Computed values

Compound, Space group, Case, Method, Remark, Relative volume change [%]
AgCu2Sn, "R3m, No. 160", at 4 GPa, r2SCAN meta-GGA, -, -3.314
HfTi4Se10, "P-3m1, No. 164", at 3 GPa, PBE+D3(BJ), -, -5.756
LuNbO4, "P-4m2, No. 115", at 7.5 GPa, r2SCAN meta-GGA, -, -3.626
ScAlO3, "R3c, No. 161", at 2.5 GPa, DFT (PBEsol), -, -1.306
Mg2AsBr, "R3m, No. 160", at 8 GPa, DFT (PBE), -, -20.48
tetragonal Ruddlesden-Popper Sr3Hf2O7, -, at 4.5 GPa, r2SCAN meta-GGA, -, -2.795
Zr2WMoS8, "P3m1, No. 156", at 2 GPa, PBE+D3(BJ), -, -3.871
RuNiSi4, "R-3m, No. 166", at 3 GPa, DFT (PBEsol), -, -1.740
Cd5S3Se2, R3m, at 2 GPa, DFT (PBEsol), -, -3.161
VPt2Se4Te2, "P-3m1, No. 164", at 6 GPa, PBE+D3(BJ), -, -7.245
phosgenite-type Pb2CO3Br2, -, at 2.5 GPa, r2SCAN meta-GGA, -, -4.882
Ta2O5, "I4/mmm, No. 139", at 2.5 GPa, DFT (PBE), -, -1.721
SrAl2HfO6, "R32, No. 155", at 3 GPa, DFT (PBEsol), -, -1.552
GaVGe2, "R3m, No. 160", at 3 GPa, PBE+D3(BJ), -, -3.156
Ba2CuTeSe6, I4/m, at 1 GPa, r2SCAN meta-GGA, -, -2.279
CuSiSb2, "P4/mmm, No. 123", at 6 GPa, DFT (PBEsol), -, -6.046
La2NiSiO6, P4/mmm, at 6 GPa, DFT (PBEsol), not the ground state, -2.740